Computed values

According to revTPSS, CsCl-type CaHg (Pm-3m) has a cell volume per atom of 26.3 Å^3/atom.
At the r2SCAN meta-GGA level, GaMg$_2$SbN$_4$ (#7) shows a cell volume per atom of 12.9 Å^3/atom.
According to r2SCAN meta-GGA, BeFeB (#62) has a cell volume per atom of 7.5 Å^3/atom.
At the HSE06 hybrid DFT level, Zn5TeSe4 (I-4m2) shows a cell volume per atom of 24.3 Å^3/atom.
According to r2SCAN meta-GGA, La12Co6Cu (Im-3) has a cell volume per atom of 27.2 Å^3/atom.
At the r2SCAN+rVV10 level, rubidium hexachlorotechnetate (Rb$_2$TcCl$_6$) (#225) shows a cell volume per atom of 26.7 Å^3/atom.
According to r2SCAN meta-GGA, Cd2ZnS3 (Imm2) has a cell volume per atom of 23.3 Å^3/atom.
At the r2SCAN meta-GGA level, MgGa2GeN4 (I-42m) shows a cell volume per atom of 11.5 Å^3/atom.
According to r2SCAN meta-GGA, Ti$_6$C$_3$O$_2$ (#12) has a cell volume per atom of 10.8 Å^3/atom.
According to GGA-PBEsol, D022-MgAl3 (I4/mmm) has a cell volume per atom of 17.5 Å^3/atom.
At the r2SCAN meta-GGA level, Zr5Ir3H (P63/mcm) shows a cell volume per atom of 17.3 Å^3/atom.
At the r2SCAN meta-GGA level, CaSrO$_2$ (#123) shows a cell volume per atom of 15.6 Å^3/atom.